PBEsol+SOC run on Ir2Co4AlGa5 (I4/mmm) finished: calculated energy gap = 0.00 eV
r2SCAN+D3(BJ) run on BSe (R-3m, rhombohedral) finished: a-axis length = 3.251 angstrom, unit-cell edge length c = 21.16 angstrom, calculated density = 4.617 g/cc, mean nearest-neighbour (NN) spacing = 1.885 angstrom, shortest Se nearest-neighbour distance = 2.090 angstrom, first-shell Se bond distance (max.) = 2.090 angstrom
r2SCAN run on CdNbNi2 (P4/mmm, tetragonal) finished: calculated density = 9.297 g/cc, mean nearest-neighbour (NN) spacing = 2.672 angstrom, a-axis length = 2.834 angstrom, unit-cell edge length c = 7.177 angstrom, average Ni-site bond length (12 nearest neighbors) = 2.738 angstrom
DD-PBE0 run on BaZnMgTe3 (Cmcm, orthorhombic) finished: calculated minimum direct energy gap = 0.997 eV